DFT results

* NiInTiS3 (space group P21/m): r2SCAN meta-GGA band centre from the Fermi level (filled shells, Ti 3d) -2.99 eV, electrons per atom (filled shells, S 3p) 4.6, band centre from the Fermi level (filled shells, S 3p) -3.91 eV
* monoclinic La4AuAsTe2 (space group P2/m, monoclinic): r2SCAN+rVV10 band centre from the Fermi level (filled shells, As 4s) -10.40 eV, electrons per atom (filled shells, As 4p) 3.8, band centre from the Fermi level (filled shells, As 4p) -2.41 eV, electrons per atom (filled shells, Te 5s) 1.6, band centre from the Fermi level (filled shells, Te 5s) -11.82 eV, electrons per atom (filled shells, Te 5p) 4.4
* monoclinic intermetallic Ba3In4Bi2 (space group C2/m, monoclinic): r2SCAN+rVV10 band centre from the Fermi level (filled shells, Bi 6s) -10.79 eV, electrons per atom (filled shells, Bi 6p) 4.1, band centre from the Fermi level (filled shells, Bi 6p) -2.15 eV
* monoclinic Ag3As2Se4 (space group C2/c, monoclinic): r2SCAN meta-GGA band centre from the Fermi level (filled shells, Se 4p) -3.05 eV
* Sc5As4P (space group I4/m): r2SCAN meta-GGA band centre from the Fermi level (filled shells, P 3p) -2.70 eV
* Rb2SnI5 (space group Cm): r2SCAN+rVV10 band centre from the Fermi level (filled shells, I 5p) -2.31 eV
* Ba2SnBiAs (space group P21/m): r2SCAN+rVV10 band centre from the Fermi level (filled shells, Bi 6s) -10.88 eV, electrons per atom (filled shells, Bi 6p) 4.0, band centre from the Fermi level (filled shells, Bi 6p) -2.06 eV, electrons per atom (filled shells, As 4s) 1.7, band centre from the Fermi level (filled shells, As 4s) -10.11 eV, electrons per atom (filled shells, As 4p) 4.6
* monoclinic lithium manganese plutonium selenide (Li2MnPuSe4) (space group P2/m, monoclinic): r2SCAN meta-GGA band centre from the Fermi level (filled shells, Se 4p) -2.60 eV
* TlAc4I5 (space group C2/m): r2SCAN+rVV10 band centre from the Fermi level (filled shells, Ac 5f) -3.83 eV, electrons per atom (filled shells, I 5p) 5.1, band centre from the Fermi level (filled shells, I 5p) -4.85 eV
* monoclinic sodium copper protactinium selenide (NaCuPaSe4) (space group P2_1/m, monoclinic): r2SCAN meta-GGA band centre from the Fermi level (filled shells, Se 4p) -3.15 eV
* monoclinic HfTeSe (space group P2_1/m, monoclinic): r2SCAN+rVV10 band centre from the Fermi level (filled shells, Se 4p) -3.51 eV
* Ba3Ga2Sb4 (space group C2/m): r2SCAN+rVV10 band centre from the Fermi level (filled shells, Sb 5s) -8.85 eV, electrons per atom (filled shells, Sb 5p) 4.1, band centre from the Fermi level (filled shells, Sb 5p) -2.07 eV
* monoclinic bismuth manganese selenide (Bi3MnSe6) (space group P2_1/m, monoclinic): r2SCAN+rVV10 band centre from the Fermi level (filled shells, Se 4p) -2.76 eV
* monoclinic Y4AsPSe2 (space group P2/m, monoclinic): r2SCAN meta-GGA band centre from the Fermi level (filled shells, P 3p) -3.45 eV, electrons per atom (filled shells, Se 4p) 4.7, band centre from the Fermi level (filled shells, Se 4p) -4.81 eV
* monoclinic Th6AsP2S3 (space group C2/m, monoclinic): r2SCAN meta-GGA band centre from the Fermi level (filled shells, As 4p) -3.26 eV, electrons per atom (filled shells, P 3p) 3.6, band centre from the Fermi level (filled shells, P 3p) -3.37 eV, electrons per atom (filled shells, S 3p) 4.3, band centre from the Fermi level (filled shells, S 3p) -5.25 eV
* Y8SbAs3Te4 (space group R-3m): r2SCAN+rVV10 band centre from the Fermi level (filled shells, Te 5p) -4.16 eV